Simulation summary

alpha-cristobalite SiO2 (101) surface carrying 4.9 × 10¹⁴ single silanols/cm², band of the O-H stretch of weakly hydrogen-bonded OH bonded to B (one mode per cell) at the reacting site before the step B-O-H* + Hf(NMe2)4 → B-O-Hf(NMe2)3* + HNMe2 (earlier: BCl3 binds at O-H and loses Cl as HCl, then H2O replaces the grafted group's Cl with OH, releasing HCl (twice)), computational cell 1.6 nm² in area
functional: DFT (PBEsol)
remark: not checked against measurements; rough, from few k-points
in-plane IR intensity per cell (x + y): 200 km/mol